Calculated properties

Within rev-vdW-DF2, a 2D form of boron monoarsenide (space group P6<sub>3</sub>/mmc, no. 194) (3-layer stack) is found to have a CBM depth below vacuum of 5.1 eV. GaTlCs<sub>2</sub>Cl<sub>3</sub>F<sub>3</sub> (space group R3m, no. 160) was studied in DFT-PBE, where its volume equals 27 A^3/atom. Within DFT-HSE06, a (110) surface slab of potassium fluoride (approx. thickness 11 Å, Na instead of the outermost K) is found to have a calculated energy gap of 6.5 eV. Se substituting for Br in K2PdBr4 (space group P4/mmm) (1 in 16) was studied in DFT-PBE, where its net spin magnetic moment per cell equals 1 μB and its highest spin moment of any atom equals 0.324 μB. Within PET-OMat-S (machine-learned potential), the (10-10) face of CoAuAs<sub>2</sub> (space group P-3m1, no. 164) (6.7 Å thin film) is found to have a surface energy per unit area of 0.5 J/m2. Within DFT-HSE06, a 2D form of CrVBr<sub>5</sub>Cl (remark: doubtful) is found to have an ionization potential (IP) of 7.5 eV. Li substituting for Ag in AgCuIn4 (space group I422) (1 in 4) was studied in DFT-PBE, where its average DOS within approximately ±0.4 eV of the Fermi level equals 0.375 states/eV per atom. A sheet of SnPtSe4 (space group C2/m) (1 layer) was studied in PBE+D3(BJ), where its energy of cleavage equals 0.4 J/m2.